crystal; symmetry; method; result
lanthanum iridium iodide La₄Ir₂I₃; P3̄m1, #164; vdW-DF3-opt2; volume 32.8 Å³ per atom
Ga₂TeS₂; I4₁md, #109; DFT (r2SCAN); "electronic permittivity 5.84; lowest optical vibration at Γ 53 cm⁻¹; highest vibration at Γ, with the longitudinal shift 384 cm⁻¹; mean frequency of the polar vibrations 130 cm⁻¹"
HgBiAs; R3m; r2SCAN, for the best-conducting or the mean polarisation; photon energy at which transitions between bands give an ε2 of 1 for the best-conducting or the mean polarisation 0.52 eV
Ba₄N₂Cl₅; Immm, #71; vdW-DF3-opt2; formation energy -2.13 eV per atom